Simulation summary

formula & system & theory & result \\
\hline
α-cristobalite SiO2(101) with 4.9 single silanols per nm² & reaction O-SiCl3* + H2O → O-SiCl2(OH)* + HCl (co-reactant's ligand exchange; following O-H* + SiCl4 → O-SiCl3* + HCl; the grafted Si is bonded to one O of the surface), 1.63 nm² cell & r2SCAN+rVV10 & R(Si-O) in the transition-state geometry, new bond 1.71 Å; R(H-O) in the transition-state geometry, new bond 1.24 Å; R(H-Cl) in the transition-state geometry, new bond 1.88 Å; transition-state interatomic distance of the O–H bond broken in the reaction, smaller of two values 1.02 Å; TS bond length of the longer of the two O–H bonds that are cleaved 1.16 Å; TS bond length of the Si–Cl bond that is cleaved 2.70 Å \\
dimerized Si(100)-(2×1) with one terminal Si-H bond per dimer atom & etch step (*Si)2(*SiH)SiBr + H2O(g) → (*Si)2SiBr(OH) + *SiH2 (H2O breaking the Si-Si dimer bond), periodic slab with a lateral area of 1.18 nm² & r2SCAN+rVV10 & Si-O distance at the transition state (a bond that the reaction forms) 1.85 Å; Si-H distance at the transition state (a bond that the reaction forms) 2.03 Å; scissile O–H bond length in the transition structure 1.06 Å; scissile Si–Si bond length in the transition-state geometry 3.12 Å; lower bound on the magnitude of the TS imaginary frequency 354 cm⁻¹ \\